DFT results

Within r2SCAN molecular dynamics, one impact of a neutral 25 eV Ar atom on initially clean buckled-dimer Si(100)-p(2×2) with 13.5 F atoms added per nm² (incident along the normal, on a line that passes 1.99 Å from F 0.9 Å above the top and 1.23 Å from F 0.2 Å below the top, slab at 0 K, depths below the host's highest atom, negative above it) (remark: one trajectory, not a mean) is found to have a distance from the projectile to its nearest atom (at 1.2 fs) of 3.26 Å, a distance from the projectile to its nearest atom (at 7.1 fs) of 2.78 Å, a distance from the projectile to its nearest atom (at 13 fs) of 2.38 Å, a distance from the projectile to its nearest atom (at 19 fs) of 2.14 Å, a distance from the projectile to its nearest atom (at 25.4 fs) of 1.80 Å and a distance from the projectile to its nearest atom (at 28.2 fs) of 1.77 Å.
One impact of a neutral 6.8 eV Xe atom on bare Pt(111) (incident at 30° from the normal, on a line that passes 0.61 Å from Pt at the top and 0.42 Å from Pt 2.3 Å below the top, slab at 0 K, depths below the host's highest atom, negative above it) was studied in r2SCAN molecular dynamics (remark: one trajectory, not a mean), where its distance from the projectile to its nearest atom (at 1.3 fs) equals 4.45 Å, its distance from the projectile to its nearest atom (at 24 fs) equals 3.85 Å, its distance from the projectile to its nearest atom (at 44.4 fs) equals 3.35 Å, its distance from the projectile to its nearest atom (at 65 fs) equals 2.91 Å, its distance from the projectile to its nearest atom (at 86.6 fs) equals 2.60 Å and its distance from the projectile to its nearest atom (at 113.2 fs) equals 2.14 Å.
One impact of a neutral 25 eV He atom on clean (100)-oriented tungsten surface (target at 0 K, bombarded at normal incidence, line of incidence 1.27 Å from W in the surface plane and 1.01 Å from W 1.5 Å beneath it, depth zero at the highest host atom, negative on the vacuum side) was studied in r2SCAN molecular dynamics (remark: one trajectory, not a mean), where its distance from the projectile to its nearest atom (at 12.4 fs) equals 1.15 Å, its distance from the projectile to its nearest atom (at 13.7 fs) equals 1.02 Å, its distance from the projectile to its nearest atom (at 19 fs) equals 1.20 Å, its distance from the projectile to its nearest atom (at 23.5 fs) equals 2.39 Å, its distance from the projectile to its nearest atom (at 27.6 fs) equals 2.84 Å and its distance from the projectile to its nearest atom (at 31.7 fs) equals 3.66 Å.